Computed values

Crystal; Case; Functional; Remark; Mean M–(μ_1-NH3) distance on the P+ side [Å]; Average Bader charge qB of NH3 attached to 1 cation on the positively polarised face [e]; Average bond length of 2-fold coordinated O at the positive polar surface [Å]; ⟨q_Bader⟩ of O_2c at the positive polar surface [e]; Average bond length of 3-fold coordinated O at the positive polar surface [Å]; ⟨q_Bader⟩ of O_3c at the positive polar surface [e]
Pca2_1 Hf0.5Zr0.5O2 (111) slab in vacuum (5 cation layers); polar axis along c, alternating Hf and Zr planes, 3 NH3 adsorbed per 45 Å² surface cell on each side; r2SCAN+rVV10; not checked against measurements; 2.41; 0.02; 2.06; -1.31; 2.13; -1.33